Simulation summary

compound & symmetry & case & theory & remark & result \\
\hline
Ag interstitial in amorphous SiBCN with an H content of 8% & - & Fermi level at mid-gap & DD-PBE0 on r²SCAN geometries & not checked against measurements; the glass is a bond-switching model; no lower charge was tried; the guest binds to a flaw of the glass in some cells & thermodynamically stable charge state 1 e \\
dissociation step *Pt(PF₃)₂ → *Pt(PF₃) + *PF₃ on the (111) facet of Pt & - & - & harmonic transition-state theory on r²SCAN+rVV10//rev-vdW-DF2 & the same calculation in rev-vdW-DF2 missed its lab check on barriers; the barrier may be far too high, as the top wasn't joined to the reactant; no saddle, as the path falls straight to the products & log10(k1/s⁻¹), forward step, T = 200 °C 9.6; log10(k1/s⁻¹), forward step, T = 300 °C 10.0; log10(k1/s⁻¹), forward step, T = 400 °C 10.3; log10 of the backward rate constant in site⁻¹ s⁻¹ at 300 °C and unit coverages 8.4 \\
bare bixbyite Y2O3(111) & - & C atom (in C3H9Si; bonded to 3 H and Si, and to Y of the surface) of reacted SiMe3Cl (split into C3H9Si (on O and Y) and Cl (on Y)), coverage 0.52 per nm² & r²SCAN ΔSCF on r²SCAN+rVV10 geometries & not checked against measurements; other products may be lower & ΔBE(C 1s) vs. C bonded to 3 H and 1 Si in Me3SiCl(g) -0.52 eV; ΔBE_initial(C 1s) vs. C bonded to 3 H and Si in gas-phase SiMe3Cl 0.61 eV; screening contribution to the C 1s binding-energy shift relative to C bonded to 3 H and Si in chlorotrimethylsilane vapour -1.13 eV \\
amorphous indium-gallium oxide (3:1 In:Ga) & - & O atom (bonded to 4 In; 2.74 Å from the defect) at an O vacancy holding two H (charge 0; as two H on metals; the missing O was bonded to 3 In and 1 Ga; nearest metals In at 2.1 Å, Ga at 2.2 Å, In at 2.3 Å, In at 2.4 Å and In at 3.3 Å) & r2SCAN meta-GGA & not checked against measurements; a learned potential made the glass; with the core hole its sign may differ & initial-state ΔBE(O 1s) vs. the O mean in the defect-free film 0.11 eV; ΔEB(O 1s, initial state) with respect to the same site in the defect-free cell -0.25 eV \\
monoclinic ZrO2 & P21/c & Al on Zr's site next to Ca on Zr's site, charge -3 & r2SCAN meta-GGA & - & O Bader charge QB (single atom, 3.1 Å from defect centre, 3rd highest value among 3 types there) -1.43 e; O Bader charge QB (single atom, 3.1 Å from defect centre, 2nd highest value among 3 types there) -1.35 e; q_Bader(O) for one atom at 3.1 Å from the defect center (maximum over the 3 site types there) -1.29 e; Q_O (Bader, single atom at r = 3.2 Å from the defect centre) -1.30 e; Q_O (Bader, single atom at r = 3.4 Å from the defect centre) -1.30 e; Q_O (Bader, single atom at r = 3.5 Å from the defect centre) -1.43 e \\
the gas-phase ligand exchange Cu(dmap)2 + BCl3 → Cu(dmap)Cl + BCl2OCH(CH2N(CH3)2)(CH3) & - & dmap: 1-dimethylamino-2-propoxide & ωB97X-D3(BJ) & - & d(Cu-O) for the reacting bond of reactant 1 1.88 Å; Mayer bond order (MBO) of the reactive Cu–O bond in the first reactant 1.17; first reactant's Hirshfeld charge on copper 0.57 e; length of the reacting B–Cl bond in the second reactant 1.74 Å; B-Cl Mayer BO (reacting bond, reactant 2) 1.33; Hirshfeld partial charge on the B atom of the second reactant 0.16 e \\
h-BN-like ZnO with 4.17% Hf and 4.17% compensating vacancies on the cation sublattice, constrained to be planar & - & stress-free, one quasi-random Zn44Hf2O48 cell & HSE06 on r²SCAN+rVV10 geometries & this method missed its lab check & computed energy gap (counting any defect levels) 2.6 eV \\
Hf(NH₃)I₂(a) → Hf(NH₂)I₂(a) + H(a) on HfN(100)-Hf/N & - & - & rev-vdW-DF2 & this method missed its lab check; the barrier may be too low, as DFT didn't follow the whole path & ETS − EIS, with the adsorbed reactant as initial state 0.62 eV \\